First-principles data

Crystal & Space group & Case & Theory & Remark & Result \\
\hline
TlGaSSe & P6$_{3}$mc, #186 & - & rVV10 & - & bulk modulus 29 GPa \\
Ti$_{3}$Pd$_{5}$ & P4/mmm, #123 & +0.8% biaxial strain in the (110) plane & r2SCAN & - & lowest optical phonon at the zone centre (negative if imaginary) 61.82 cm⁻¹ \\
ordered Ga$_{0.75}$Al$_{0.25}$P$_{0.75}$Sb$_{0.25}$ & Cm, #8 & - & GFN1-xTB (tight binding) & - & volume 23 Å³/atom \\
ordered Ga$_{0.5}$Al$_{0.5}$BP$_{2}$ & Amm2, #38 & -3% biaxial strain in the (001) plane & PBEsol & without LO-TO splitting & highest zone-center phonon 699 cm-1 \\
VGeBi & I4mm, #107 & - & LDA & - & formation energy 0.1 eV/atom \\
ordered Mg$_{0.25}$Cd$_{0.75}$Te & I$\bar{4}$2m, #121 & - & PBEsol & - & formation energy -0.5 eV/atom \\
TaPt2Se4STe & Cm & - & rVV10 & - & density of states within about 0.4 eV of the Fermi level 0.391 states/eV per atom; shear modulus (Hill average) 23.69 GPa; Young's modulus (Hill average) 60.23 GPa; highest zone-centre vibration of the computed cell 289.1 cm⁻¹; energy of mixing from TaPt2Se5Te and TaPt2S5Te in the Cm structure 3.948 meV/atom; Poisson's ratio (Hill average) 0.271 \\
HfPd$_{6}$Zn & P4/mmm, #123 & - & SevenNet-0 (machine-learned potential) & - & volume 16 Å³/atom \\